According to PBEsol on HSE06 geometries, a silicon atom occupying a zirconium lattice site next to an yttrium atom occupying a zirconium lattice site in monoclinic zirconia (P2$_{1}$/c, No. 14) (charge 0, spin 1/2, about C1 symmetry, nucleus: Zr with 7 O at 2.05 to 2.27 Å, 2.27 Å from the atom with the most spin) (remark: a lower, rearranged state exists) has a ⁹¹Zr nuclear quadrupole coupling constant (NQCC) of -26.0 MHz and an atomic spin population (Voronoi partitioning) of -0.005 electrons.
At the HSE06 level, an aluminum atom occupying a silicon lattice site next to an aluminum atom occupying a silicon lattice site in zirconium silicate (I4$_{1}$/amd, No. 141) (charge -1, spin 1/2, about Cs symmetry, nucleus: Zr with 8 O at 2.08 to 2.32 Å, 2.22 Å from the atom with the most spin) (remark: this charge is never the stable one) shows a ⁹¹Zr nuclear quadrupole coupling constant (NQCC) of 12.4 MHz, a η of 0.82, an atomic spin population (Voronoi partitioning) of -0.012 electrons, a s-orbital spin population in the atom's PAW sphere of -0.002 electrons, a N$_{p}$↑ − N$_{p}$↓ in the atom's PAW sphere of -0.001 electrons and an atomic d spin population ρ$_{d}$ (PAW sphere) of -0.009 electrons.
At the r²SCAN on HSE06 geometries level, a nitrogen atom occupying an oxygen lattice site next to a zirconium atom occupying a hafnium lattice site in baddeleyite-type hafnium oxide (charge 0, spin 1/2, on the O site with 3 Hf at a mean 2.08 Å, about C1 symmetry, nucleus: Zr with 6 O at 2.04 to 2.25 Å and 1 N at 2.19 Å, part of the defect, 2.19 Å from the atom with the most spin) (remark: this charge is never the stable one) shows a ⁹¹Zr nuclear quadrupole coupling constant (NQCC) of -30.1 MHz and an atomic spin population (Voronoi partitioning) of -0.009 electrons.
At the r²SCAN on HSE06 geometries level, a fluorine atom occupying an oxygen lattice site next to an yttrium atom occupying a hafnium lattice site in HZO (Pc, No. 7) (polar orthorhombic phase, Hf and Zr in alternate (001) planes, charge +1, spin 1/2, on the O site with 2 Hf and 1 Zr at a mean 2.11 Å, about C1 symmetry, nucleus: Zr with 7 O at 2.09 to 2.26 Å, 2.12 Å from the atom with the most spin) (remark: a lower, rearranged state exists; the sign means little, as η is near 1) shows a ⁹¹Zr nuclear quadrupole coupling constant (NQCC) of -15.4 MHz.